Compound	Method	Shortest Mo-Mo distance [Å]
Σ25 (430)[001] symmetric tilt grain boundary in bcc Mo	r2SCAN	2.44